Calculated properties

- GaN (P63mc) with Se on 2.78% of the N sites (1.2×10²¹ cm⁻³), periodic array of neutral dopants, at the undoped r2SCAN lattice, no spin-orbit coupling: DFT-r2SCAN (remark: not checked against measurements) Fermi level above the conduction band edge 1.313 eV
- crystalline silicon (Fd-3m) with 2.3×10²⁰ cm⁻³ of arsenic impurities occupying 0.463% of the lattice sites, periodic dopants in charge state q = 0, undoped lattice parameters from r2SCAN, w/o SOC: LAK on r2SCAN geometries (remark: not checked against measurements) Fermi level above the conduction band edge 0.116 eV
- 3C-SiC (space group F-43m) doped with 3.0×10²¹ cm⁻³ P occupying 6.25% of the Si sites, periodic dopants in charge state q = 0, undoped lattice parameters from r2SCAN, w/o SOC: TASK on r2SCAN geometries (remark: not checked against measurements) Fermi level above the conduction band edge 1.005 eV
- InAs (F-43m) with Si on 1.56% of the In sites (2.8×10²⁰ cm⁻³), periodic array of neutral dopants, at the undoped r2SCAN+rVV10 lattice, no spin-orbit coupling: LAK on r2SCAN geometries (remark: not checked against measurements; the Fermi level is uncertain; the sampled k-points may miss some valleys) Fermi level above the conduction band edge 1.076 eV
- ZnO (P63mc) with Ga on 1.39% of the Zn sites (5.9×10²⁰ cm⁻³), periodic array of neutral dopants, at the undoped r2SCAN lattice, no spin-orbit coupling: TASK on r2SCAN geometries (remark: not checked against measurements) Fermi level above the conduction band edge (undoped host with as many electrons in jellium) 0.793 eV
- 3C polytype of SiC (F-43m) in which arsenic substitutes for 1.56% of the carbon atoms (7.6×10²⁰ dopants per cm³), periodic dopants in charge state q = 0, undoped lattice parameters from r2SCAN, w/o SOC: TASK on r2SCAN geometries (remark: not checked against measurements) Fermi level above the conduction band edge (undoped host with as many electrons in jellium) 0.451 eV
- Si-doped β-Ga$_{2}$O$_{3}$ (C2/m, 1.67% of Ga sites substituted, 6.3×10²⁰ cm⁻³), ordered neutral dopants, site CN = 4 (O neighbors), undoped-host lattice (r2SCAN), w/o SOC: DFT-r2SCAN (remark: not checked against measurements) Fermi level above the conduction band edge 0.833 eV
- GaN in the P63mc structure containing 9.2×10²⁰ selenium impurities per cubic centimeter on 2.08% of the nitrogen lattice positions, periodic dopants in charge state q = 0, undoped lattice parameters from r2SCAN, w/o SOC: DFT-r2SCAN (remark: not checked against measurements) Fermi level above the conduction band edge (undoped host with as many electrons in jellium) 1.177 eV
- Si$_{3}$Ge (space group P-4m2) in which As replaces 1.56% of the Ge atoms (1.9×10²⁰ cm⁻³), ordered alloy, periodic dopants in charge state q = 0, undoped lattice parameters from r2SCAN, w/o SOC: LAK on r2SCAN geometries (remark: not checked against measurements; the sampled k-points may miss some valleys) Fermi level above the conduction band edge 0.205 eV
- H-doped SnO$_{2}$ (P42/mnm, 1.04% of O sites substituted, 5.7×10²⁰ cm⁻³), periodic dopants in charge state q = 0, undoped lattice parameters from r2SCAN, w/o SOC: LAK on r2SCAN geometries (remark: not checked against measurements) Fermi level above the conduction band edge 0.763 eV
- 3C-SiC (F-43m) with Sb on 0.926% of the Si sites (4.5×10²⁰ cm⁻³), periodic array of neutral dopants, at the undoped r2SCAN lattice, no spin-orbit coupling: LAK on r2SCAN geometries (remark: not checked against measurements) Fermi level above the conduction band edge (undoped host with as many electrons in jellium) 0.296 eV
- Ge (Fd-3m) with P on 0.781% of the Ge sites (3.4×10²⁰ cm⁻³), periodic array of neutral dopants, at the undoped r2SCAN lattice, no spin-orbit coupling, conduction band edge taken at L: LAK on r2SCAN geometries (remark: not checked against measurements) Fermi level above the conduction band edge (undoped host with as many electrons in rigid bands) 0.271 eV, density of states at the Fermi level (undoped host with as many electrons in rigid bands) 2.1e+21 per eV per cm³